Calculated properties

Compound & Space group & Theory & Computed band gap [eV] \\
\hline
monoclinic Cu$_3$Ag$_6$In$_2$ & C2/m, #12 & HSE12s+SOC & 0.00 \\